First-principles data

tetragonal FePd2Au(110) surface (No. 123), 3.9 Å slab by DFT-HSE06 → work function 4.95 eV